HSE run on HgZn2Te3 (Imm2) finished: E_form = -0.50 eV atom⁻¹
HSE run on Zr2WTiTe8 (C2/m) (remark: doubtful: it includes the strain energy of another functional's geometry) finished: E_form = -0.66 eV atom⁻¹
r²SCAN run on Cu4MnSe4 (I-42m) finished: E_form = -0.35 eV atom⁻¹
WC run on In3PAs2 (Imm2) (remark: doubtful: it includes the strain energy of another functional's geometry) finished: E_form = -0.21 eV atom⁻¹
optPBE-vdW run on hexagonal Cr2N (remark: doubtful: it includes the strain energy of another functional's geometry) finished: E_form = -0.44 eV atom⁻¹ [measured: formation enthalpy = -26.3 kcal/mol (298 K)]
BLYP run on ZrHgS2 (C2/c) (remark: doubtful: it includes the strain energy of another functional's geometry) finished: E_form = -1.18 eV atom⁻¹
r²SCAN+SOC run on V4WRu (Cmmm) finished: E_form = -0.25 eV atom⁻¹
SevenNet-0+D3(BJ) (machine-learned potential) run on Zn8Se4TeS3 (R3m) finished: E_form = -0.69 eV atom⁻¹
DFT-LDA run on Nb4VIr5 (P4/mmm) (remark: doubtful: it includes the strain energy of another functional's geometry) finished: E_form = -0.53 eV atom⁻¹
HSE run on ZrNiB4 (Cmmm) (remark: doubtful: it includes the strain energy of another functional's geometry) finished: E_form = -0.61 eV atom⁻¹
GGA-PBEsol run on Sc2W2C3 (C2/m) finished: E_form = -0.50 eV atom⁻¹
GGA-PBEsol run on BaMgY2O5 (Immm) finished: E_form = -3.27 eV atom⁻¹